{"formula": "a-SiO2 (4.1 OH/nm²) bearing O-Co(C5H5)* formed by O-H* + Cp2Co → O-Co(C5H5)* + CpH", "case": "reaction Co(C5H5)* + H2 → CoH(C5H5)* + H* (with that H on an atom that held the fragment), 1.45 nm² cell, gas at 10 Pa", "xc": "transition-state theory on HSE06-D3(BJ)//r²SCAN+rVV10", "remark": "not checked against measurements; a spin crossing wasn't calculated; an unconfirmed saddle; one patch of a glass that a learned potential made; the precursor's own reaction is doubtful; the slab has a lower form; with estimated vibrations", "log10 k_fwd (k_fwd in s⁻¹, adsorbed reactant) at 250 °C": 2.8}
{"formula": "a-HfO2 (6.7 OH/nm²)", "case": "reaction O-[C4H12NSi]* + MoO2Cl2 → O-MoO2Cl* + [C4H12NSi]Cl at a full inhibitor layer of bis(dimethylamino)dimethylsilane (bound by SiMe2(NMe2)2 + H* → SiC4H12N* + C2H7N; 1.7 per nm²), less one molecule per cell,, 1.19 nm² cell, gas at 10 Pa", "xc": "transition-state theory on HSE06-D3(BJ)//r²SCAN+rVV10", "remark": "not checked against measurements; one patch of a glass that a learned potential made; with estimated vibrations", "log10 k_fwd (k_fwd in s⁻¹, adsorbed reactant) at 400 °C": -2.0}
{"formula": "bare W(110) surface", "case": "reaction [C2H5S]* + HfCp(NMe2)3 → NMe2* + [C2H5S]Hf(C5H5)(NMe2)2 (HfCp(NMe2)3 = (cyclopentadienyl)tris(dimethylamido)hafnium) at a full inhibitor layer of ethanethiol (bound by EtSH → C2H5S* + ½ H2; 6.1 per nm²), 1.48 nm² cell, gas at 10 Pa", "xc": "transition-state theory on rev-vdW-DF2//r²SCAN+rVV10", "remark": "not checked against measurements; from a constrained structure, not a true saddle; with estimated vibrations", "log10 k_fwd (k_fwd in s⁻¹, adsorbed reactant) at 250 °C": -54.1}
{"formula": "bare Cu(100)", "case": "reaction Ru(tmm)(CO)3 → Ru(tmm)(CO)2* + CO* (Ru(tmm)(CO)3 = tricarbonyl(trimethylenemethane)ruthenium) at a full inhibitor layer of aniline (bound by aniline → C6H6N* + ½ H2; 3.9 per nm²), less one molecule per cell,, 1.01 nm² cell, gas at 10 Pa", "xc": "transition-state theory on optB88-vdW//r²SCAN+rVV10", "remark": "not checked against measurements; from a constrained structure, not a true saddle; the inhibitors move aside, over an unknown barrier; the top may be a constrained point on the way into the layer; with estimated vibrations", "log10 k_fwd (k_fwd in s⁻¹, adsorbed reactant) at 250 °C": 6.0, "log10(k_−1/s⁻¹) for the reverse step at 250 °C": 11.5, "log10 of the forward rate per site in s⁻¹ at 250 °C, ignoring the reverse reaction": -0.5}
{"formula": "bare TiN(100)", "case": "reaction Mo(CO)6 → Mo(CO)5* + CO* at a full inhibitor layer of methanethiol (bound by MeSH → CH3S* + ½ H2; 6.2 per nm²), 1.78 nm² cell, gas at 10 Pa", "xc": "transition-state theory on optB88-vdW//r²SCAN+rVV10", "remark": "not checked against measurements; from a constrained structure, not a true saddle; with estimated vibrations", "log10 k_fwd (k_fwd in s⁻¹, adsorbed reactant) at 250 °C": -21.5}